First-principles data

HSE06 gives interstitial H near the interface of orthorhombic HfO2(100) on amorphous SiO2 (0.7 Å into the amorphous SiO2 from interface 1, bonded to 1 O at charge +1, bonded to 1 Si at charge -1) (remark: one site in one model; a metastable level; this method missed its lab check) a transition level above valence band of orthorhombic HfO2 (0/-1) of 0.95 eV, a transition level below conduction band of orthorhombic HfO2 (0/-1) of 5.08 eV, a transition level above valence band of amorphous SiO2 (0/-1) of 1.50 eV and a transition level below conduction band of amorphous SiO2 (0/-1) of 5.98 eV.